First-principles data

[HSE06+SOC] MoTe2, 2D sheet: ionization potential (IP) = 5.10 eV
[HSE06] monoclinic YCaO2Cl(010) surface [C2/m, No. 12], 3.9-Å-thick slab: ionization potential (IP) = 6.49 eV